First-principles data

Co(0001) on Zr-terminated orthorhombic perovskite-type SrZrO3(101); r²SCAN+rVV10 (remark: this method failed a lab check: a work of adhesion's change between two substrates); interfacial cleavage energy 1.52 J m⁻²; adhesion energy W_ad (capped at twice the metal's surface energy) 1.52 J m⁻²; contact angle 114 degrees
cubic RbF(100)/orthorhombic BaTiO3(100) junction; r²SCAN+rVV10; work of separation (WoS) 1.75 J m⁻²; shortest interatomic distance across the interface 2.06 Å; dipole-induced potential shift at the interface -2.69 eV
monoclinic MoO2(10-1)/HfO2(011) [Pbca] junction; r²SCAN+rVV10 (remark: this method failed a lab check: work of separation); work of separation (WoS) 1.89 J m⁻²
Pb(111) on scheelite-type CaMoO4(112); r²SCAN+rVV10 (remark: this method failed a lab check: a work of adhesion's change between two substrates); interfacial cleavage energy 0.38 J m⁻²; adhesion energy W_ad (capped at twice the metal's surface energy) 0.38 J m⁻²; contact angle 101 degrees
orthorhombic Ag3PSe4(010)/rhombohedral KLuS2(0001) junction; r²SCAN+rVV10; work of separation (WoS) 0.36 J m⁻²; shortest interatomic distance across the interface 3.38 Å; dipole-induced potential shift at the interface 2.42 eV
monoclinic Y2SiO5(10-1)/trigonal Te(10-10) junction; r²SCAN+rVV10; work of separation (WoS) 0.28 J m⁻²; shortest interatomic distance across the interface 2.71 Å; dipole-induced potential shift at the interface 0.66 eV
Fe(110) on Zr-terminated 211 MAX-type Zr2SnC(0001); r²SCAN+rVV10; interfacial cleavage energy 4.35 J m⁻²; adhesion energy W_ad (capped at twice the metal's surface energy) 4.35 J m⁻²; contact angle 58 degrees; interfacial distance 2.45 Å
tetragonal Mo2B(211)/cubic CuI(110) junction; r²SCAN+rVV10 (remark: this method failed a lab check: work of separation); work of separation (WoS) 1.83 J m⁻²
Tl(0001) on Zr-terminated 211 MAX-type Zr2SnC(0001); r²SCAN+rVV10; interfacial cleavage energy 2.65 J m⁻²; adhesion energy W_ad (capped at twice the metal's surface energy) 0.94 J m⁻²; contact angle 0 degrees; interfacial distance 2.52 Å
MAX-phase V2GaC(10-10)/cubic ScNiSb(110) junction; r²SCAN+rVV10 (remark: this method failed a lab check: work of separation); work of separation (WoS) 1.71 J m⁻²
cubic TbHg(110)/cubic PbSe(110) junction; r²SCAN+rVV10 (remark: this method failed a lab check: work of separation); work of separation (WoS) 1.42 J m⁻²
Sb(0001) on fluorite-type BaF2(110); r²SCAN+rVV10 (remark: this method failed a lab check: a work of adhesion's change between two substrates); interfacial cleavage energy 0.19 J m⁻²; adhesion energy W_ad (capped at twice the metal's surface energy) 0.19 J m⁻²; contact angle 112 degrees
Fm-3m Cu(111) on P-3m1 BaMg2P2(0001); r²SCAN+rVV10 (remark: this method failed a lab check: work of separation); work of separation (WoS) 1.43 J m⁻²
cubic CoGa(111)/InSe(0001) [P-6m2] junction; r²SCAN+rVV10 (remark: this method failed a lab check: work of separation); work of separation (WoS) 1.40 J m⁻²
rhombohedral Ni3Se2(10-11)/tetragonal MgSiAs2(001) junction; r²SCAN+rVV10 (remark: this method failed a lab check: work of separation); work of separation (WoS) 1.27 J m⁻²
hexagonal ZrNi3(0001)/cubic InSb(111)A junction; r²SCAN+rVV10 (remark: this method failed a lab check: work of separation); work of separation (WoS) 2.17 J m⁻²
NaTl-type LiGa(100)/cubic Ca3SnO(100) junction; r²SCAN+rVV10 (remark: this method failed a lab check: work of separation); work of separation (WoS) 1.01 J m⁻²
Pm-3m NdCd(100) on Cmc21 Sr2Nb2O7(010); r²SCAN+rVV10 (remark: this method failed a lab check: work of separation); work of separation (WoS) 2.04 J m⁻²
cubic PdCu3(100)/hexagonal CdSe(11-20) junction; r²SCAN+rVV10 (remark: this method failed a lab check: work of separation); work of separation (WoS) 1.55 J m⁻²
CsCl-type NdCd(110)/rhombohedral BaTiO3(11-20) junction; r²SCAN+rVV10 (remark: this method failed a lab check: work of separation); work of separation (WoS) 2.28 J m⁻²
cubic LaZn(100)/palmierite-type Ba3V2O8(01-12) junction; r²SCAN+rVV10 (remark: this method failed a lab check: work of separation); work of separation (WoS) 1.00 J m⁻²
F-43m AlAs(110) on F-43m BeTe(110); r²SCAN+rVV10; interfacial separation energy per unit area 1.52 J m⁻²; shortest interatomic distance across the interface 2.22 Å; dipole-induced energy shift at the interface 0.05 eV
Tl(0001) on Al2O3(0001) (corundum type); r²SCAN+rVV10 (remark: this method failed a lab check: a work of adhesion's change between two substrates); interfacial cleavage energy 0.62 J m⁻²; adhesion energy W_ad (capped at twice the metal's surface energy) 0.62 J m⁻²; contact angle 71 degrees
monoclinic HfTe3(001)/cubic CaTe(100) junction; r²SCAN+rVV10 (remark: this method failed a lab check: work of separation); work of separation (WoS) 0.31 J m⁻²